1. m-hafnium(IV) oxide, Au dopant on a Hf site, total magnetization (μB): 1 for q = -4, 0 for q = -5: r2SCAN (remark: it has rearranged away from the named sites; one charge is never the lowest (negative U); an unsure charge correction) ΔQ (-4/-5) 4.73 amu^½ Å, maximum atomic displacement between charge states -4 and -5 0.33 angstrom
2. β-Si3N4 (P63/m), Ir on Si's site, net spin 1 μB at charge -2 and 0 μB at charge -3, in a metastable form at charge -2: HSE06 (remark: the spin is unsure) ΔQ (-2/-3) 5.10 amu^½ Å, maximum atomic displacement between charge states -2 and -3 0.76 angstrom
3. 4H-carborundum, Nb dopant on a Si site, quasi-cubic Si site, spin moment 0 μB in charge state +1 and 1 μB in charge state 0: r2SCAN ΔQ (+1/0) 1.09 amu^½ Å, maximum atomic displacement between charge states +1 and 0 0.09 angstrom
4. alpha-quartz silicon(IV) oxide, interstitial Pt, total magnetization (μB): 0 for q = 0, 1 for q = -1: DD-r²SCAN (remark: one charge is never the lowest (negative U)) ΔQ (0/-1) 10.80 amu^½ Å, maximum atomic displacement between charge states 0 and -1 0.62 angstrom